When C on Si's site next to a vacancy of N in β-Si3N4 (P63/m) (charge 0, spin 1/2, on the N site with 3 Si at a mean 1.73 Å, about Cs symmetry) is calculated with hybrid DFT (HSE06), the total spin population on the C atoms is 0.62 electrons, the total spin population on the N atoms is 0.25 electrons and the total spin population on the Si atoms is 0.12 electrons. We ran RPBE//rev-vdW-DF2 on the reaction SiHF2* → SiHF* + F* on Ni/Si-terminated NiSi(111) (remark: not checked against measurements) and found that its Δ_rE for separately adsorbed species is -0.33 eV. We ran r2SCAN+rVV10 on the reaction N-H* + Hf(NMe2)4 → N-Hf(NMe2)3* + HNMe2 (first ligand exchange) on aminated monoclinic HfO2(001), with 3.8 bridging NH2 and 3.8 bridging OH per nm² (1.06 nm² surface cell) (remark: this method missed its lab check on barriers) and found that its E_a (relative to the adsorbed state) is 0.61 eV, its transition-state energy relative to the separated reactants is -0.94 eV, its backward barrier from the adsorbed products is 0.70 eV and its E_a,overall incl. desorption (largest energy increase from any state to a later one) is 0.61 eV. When the reaction Ge(GeH3)2(OH)-GeH3 + H2O (Ge-Ge cleavage, aqueous, Ge cluster model) (direct mechanism in pure water, no adduct, 3 extra explicit H2O) is calculated with LC-ωPBE-D3(BJ)/SMD//B3LYP-D4 (remark: this method missed its lab check; the change with temperature is unreliable; rough, as its top isn't a saddle; ωB97M-V's barriers for Ge and SiGe are far above those from measured etch rates), the log10 of the Eyring rate constant per bond (s⁻¹) in pure water at 80 °C is -12.2 and the log10 of the Eyring rate constant per bond (s⁻¹) in pure water at 160 °C is -9.1. When (2,4-dimethylpentadienyl)(ethylcyclopentadienyl)ruthenium adsorbed on bare θ-TaN(0001), ending in Ta (molecularly adsorbed at 1.12 per nm²) is calculated with rev-vdW-DF2 (remark: partly dissociated, with a bond stretched by over 18%; the surface is metastable, as it has a lower form; at best metastable, as a reacted form is lower in r2SCAN+rVV10), the shortest bond length between an Ru atom of the adsorbate and an Ta atom of the surface is 2.70 Å. When wurtzite AlN with Zn on 6.25% of the cation sites and W on 2.08% of the cation sites (stress-free, one quasi-random Al44Zn3WN48 cell, single domain) is calculated with r2SCAN+rVV10 (remark: not checked against measurements), the elastic stiffness C11 is 387 GPa, the elastic stiffness C12 is 140 GPa, the elastic stiffness C13 is 108 GPa, the elastic stiffness C33 is 351 GPa and the elastic stiffness C44 is 113 GPa. When Ca migration by the interstitial mechanism in wurtzite AlN (P63mc) (path: the lowest for long-range travel within one plane, charge +2) is calculated with hybrid DFT (HSE06) (remark: not checked against measurements), the lowest principal component of the activation elastic dipole tensor, transition state minus the orientation average of the ground state (positive if the crystal expands) is -6.7 eV, the intermediate principal component of the activation elastic dipole, saddle point minus orientation-averaged ground state (positive if it expands the crystal) is -6.7 eV and the largest principal value of the saddle-point elastic dipole tensor relative to the orientationally averaged ground-state dipole tensor (positive for lattice expansion) is 7.7 eV. We ran HSE06 (relaxed in HSE06) on interstitial H in amorphous InGaZnO4 of low density (4.75 g/cm³) (mean over samples) (remark: a learned potential made the glass; the activation energy is too high, to judge by measurements) and found that its percolation barrier for migration, referenced to the deepest site, charge +1 is 1.60 eV. We ran transition-state theory on r2SCAN+rVV10 on the reaction C5H14NSi* + H2O → SiMe3(NMe2) + OH* at a full inhibitor layer of (dimethylamino)trimethylsilane (bound by SiMe3(NMe2) → SiC5H14N* + ½ H2; 2.0 per nm²) on clean tungsten (110) surface (cell footprint 1.48 nm², gas pressure set to 10 Pa) (remark: this method missed its lab check on layers' densities and losses) and found that its log10[k_des(product) (s⁻¹)] at 250 °C is 9.5 and its log10 of the fraction of impinging molecules that react at 250 °C is -6.5. We ran CCSD(T)//ωB97X-D3(BJ) on gaseous SnI2 (name: tin diiodide) (remark: not checked against measurements; probably a little low, as the bonds to iodine come out too short) and found that its VEA is 1.62 eV and its negative-ion vertical detachment energy is 1.90 eV. We ran r2SCAN+SOC on In9Ni4Y11 (Cmmm) (r²SCAN meta-GGA geometry, axes labelled b, a, c from longest to shortest) and found that its ρ₀λ product along a (constant mean free path approximation) is 46.1 ×10⁻¹⁶ Ω m², its ρλ along the b axis at constant λ is 62.9 ×10⁻¹⁶ Ω m², its ρλ along the c axis at constant λ is 14.7 ×10⁻¹⁶ Ω m² and its constant-mean-free-path ρλ (harmonic mean over the three principal axes) is 28.4 ×10⁻¹⁶ Ω m². We ran LAK on Heusler PbPd2Y (r2SCAN-relaxed structure) (remark: the lattice has imaginary phonons at 295 K in one or more functionals) and found that its ρ₀λ product (constant mean free path approximation) is 13.4 ×10⁻¹⁶ Ω m². We ran DFT (r2SCAN) on vacancy-mediated Mn diffusion in AlRu (Pm-3m) (substituting for Ru, as a complex with a vacant Ru site) (remark: not checked against measurements) and found that its solute–vacancy binding energy (positive = attractive) is 0.08 eV. When the reaction C3H9OSi* + H2O → C3H10OSi + OH* at a full inhibitor layer of (dimethylamino)trimethylsilane (bound by SiMe3(NMe2) + H* → SiC3H9* + C2H7N; 3.0 per nm²) on hydroxylated ZrO2(-111) in the monoclinic phase, with 4.5 bridging OH/nm² (cell footprint 1.33 nm², gas pressure set to 10 Pa) is calculated with transition-state theory on ωB97M-V//r2SCAN+rVV10 (remark: r2SCAN+rVV10 missed its lab check on layers' densities and losses; a higher saddle may lie on the way), the Arrhenius activation energy of the reaction from the adsorbed state at 250 °C is 0.96 eV, the log10 of the surface reaction rate constant relative to the adsorbed state, k in s⁻¹, T = 250 °C is 3.0, the base-10 logarithm of the reverse rate coefficient in s⁻¹ at 250 °C is 11.5 and the log10 of the fraction of impinging molecules that react at 250 °C is -5.9. When vanadium on W's site beside an adatom of H in free-standing monolayer 2H-WS2 is calculated with hybrid DFT (HSE06) (remark: the same atoms are lower as another defect; such sites, shapes and spins missed their lab check), the total magnetic moment (spin only) in charge state 0 is 0.0 μ_B, the shortest V–S interatomic distance at charge 0 is 2.31 Å, the Bader charge of the V atom in charge state 0 is 1.42 e, the shortest H–S interatomic distance at charge 0 is 1.35 Å, the vertical distance of H above the outermost atomic plane, charge 0 is 1.20 Å and the Bader charge of the H atom in charge state 0 is 0.07 e. We ran r2SCAN+rVV10 on TiO2 in the rutile structure ((101) film at +0.5% biaxial strain, space group P1, the ideal rutile cell's axes) (remark: not checked against measurements; its symmetry isn't settled; undoped rutile TiO2 comes out much too soft) and found that its average Ti polar off-centering along a is 0.000 Å, its mean polar off-centring of titanium along the b axis is 0.000 Å, its average Ti polar off-centering along c is 0.000 Å and its point-charge polarization with formal ionic charges is 0.0 μC cm⁻².